r²SCAN predicts that rhombohedral Ba2Pd6InGa in R-3 has a C15 of 4.2 GPa.
r²SCAN predicts that monoclinic Sc2CO in C2/c has a C46 of -1.4 GPa.
r²SCAN+rVV10 predicts that BaAl4Te7 in Pc has a C44 of 6.6 GPa, a C55 of 16.2 GPa, a C66 of 13.0 GPa, a C15 of 0.2 GPa, a C25 of 0.6 GPa and a C35 of 0.2 GPa.
r²SCAN predicts that MnTi2Se4 in C2/m has a C46 of 0.6 GPa.
r²SCAN+U gives monoclinic sodium hexachlorotitanate(III) in P21/c a C46 of -2.2 GPa.
r²SCAN gives triclinic Tl2Zn(H2P2O7)2·2H2O in P-1 a C11 of 63.2 GPa, a C12 of 8.0 GPa, a C13 of 9.8 GPa, a C22 of 47.0 GPa, a C23 of 12.7 GPa and a C33 of 50.7 GPa.
r²SCAN+rVV10 gives orthorhombic BaY2Se4 in Cmcm a C11 of 108 GPa, a C12 of 38.7 GPa, a C13 of 32.9 GPa, a C22 of 82.9 GPa, a C23 of 46.4 GPa and a C33 of 85.5 GPa.
r²SCAN+rVV10 gives SrSn2Te3 in P-3m1 a C11 of 74.4 GPa, a C12 of 18.5 GPa, a C13 of 32.8 GPa, a C33 of 65.9 GPa, a C44 of 41.3 GPa and a C14 of 18.3 GPa.